DFT results

CHGNet 0.3.0 (machine-learned potential) run on ErPtSb in F-43m, (110) surface, 4.6 Å film finished: surface energy σ = 0.52 J/m^2
hybrid DFT (HSE06) run on MnSnS4, two-dimensional (2D) nanosheet finished: ionization potential = 6.85 eV
DFT (r2SCAN) run on Heusler TaCo2Al, substitutional Sn on the Ta site, 1 in 8 finished: substitution energy = 1.66 eV
DFT (r2SCAN) run on ordered Sn0.2Ge0.2Si0.6 in R-3m, substitutional Mg on the Sn site, 1 in 6 finished: cell parameter a = 3.999 Å, c-axis lattice parameter = 50.37 Å, mean dopant–neighbour distance over the 4 closest atoms = 2.549 Å, relative change in volume per atom = -0.592 %
DFT (PBEsol) run on SrLa2RuO6 in R-3, F substituting for O, 1 in 24 finished: total magnetization of the cell = 7 μB, maximum local spin moment = 1.153 μB
HSE12s run on L10 VRh, substitutional Co on the Rh site, 1 in 16 (remark: doubtful: the cells may differ in a second way, such as a distortion that only some of them made, so their differences needn't come from the stated change) finished: DOS within ~0.4 eV of EF = 0.578 states/eV per atom
optB88-vdW run on Ca3PdCu (010) in P2_1/m, 8.3 Å film finished: work function = 2.18 eV
TM run on WSi2C3 in P3m1, neutral H in an interstitial position, 24-atom cell finished: DOS within ~0.4 eV of EF = 0.284 states/eV per atom
MS-PBEl run on Ag3Al5 in P3m1, substitutional Zn on the Ag site (site 2 of 6), 16.7% Zn finished: DOS within ~0.4 eV of EF = 0.353 states/eV per atom
HSE06+D3(BJ) run on TiVCl6 in C2/m finished: theoretical largest gap near EF = 1.399 eV, theoretical HOMO-LUMO energy gap ΔEHL = 1.399 eV, maximum local spin moment = 2.324 μB
vdW-DF-C09 run on Sr4PdZn3 in Pmm2, neutral Sr-site vacancy (next to 4 Pd, 6 Sr and 3 Zn), 32-atom cell, from the pure elements (remark: doubtful: it includes the strain energy of another functional's geometry) finished: formation energy = 2.89 eV
DFT (LDA) run on HfSn2S3Se3 in R3 finished: directionally averaged hole effective mass (harmonic mean) = 0.331 m_e
GAM run on TiWNi2Si2 (010) in P2_1/m, 5.4 Å film (remark: doubtful: it includes the strain energy of another functional's geometry) finished: surface energy σ = 3.23 J/m^2
DFT (r2SCAN) run on Mg2SiO4 in Cmc2_1, substitutional Nb on the Mg site (4-fold site), 1 in 12 finished: substitution energy = 5.51 eV
BLYP run on Nb2Co3Zn2 (0001) in R-3m, 12.6 Å film finished: theoretical electronic band gap = 0.00 eV
r²SCAN+SOC run on LaPd4Ga in Cmmm, In substituting for Ga, 1 in 6 (remark: doubtful: it includes the strain energy of another functional's geometry) finished: substitution energy = 0.45 eV
DFT (LDA) run on Sn3Ge4S3Te4 in Cm, neutral S-on-Te antisite (site 3 of 4), 42-atom cell, from the pure elements (remark: doubtful: it includes the strain energy of another functional's geometry) finished: formation energy = -0.20 eV
DFT (LDA) run on CuNi3Sn2Sb in Cm, neutral Ni antisite on the Sn site (6-fold site), 35-atom cell, from the pure elements (remark: doubtful: it includes the strain energy of another functional's geometry) finished: formation energy = 2.18 eV
DFT (PBEsol) run on PdAg2 (001) in Pnma, 13.6 Å film finished: theoretical electronic band gap = 0.00 eV
SevenNet-l3i5 (machine-learned potential) run on Hf4CuS8 in I-4m2, neutral S-site vacancy (4-fold site), 26-atom cell, from the pure elements finished: formation energy = 3.81 eV
TASK run on P2WO8 in P-3m1, two-dimensional (2D) nanosheet, 1 layer finished: conduction band minimum below the vacuum level = 8.03 eV
r²SCAN+SOC run on VWPd4 in P4/mmm (remark: doubtful: it includes the strain energy of another functional's geometry) finished: ΔHf = -0.13 eV/atom
DFT (PBEsol) run on CoMnVS4 in Cm finished: ρ = 5.219 g/cm3, mean nearest-neighbor separation = 2.241 Å, cell parameter a = 11.58 Å, unit cell dimension b = 3.155 Å, c-axis lattice parameter = 5.634 Å, cell angle beta (conventional cell) = 115.0 deg
HSE06+D3(BJ) run on Te6As7P in Pm (remark: doubtful: it includes the strain energy of another functional's geometry) finished: energy of mixing ΔE_mix (reference states: Te3As4 and Te3P4, both in space group R-3m) = -1.010 meV atom⁻¹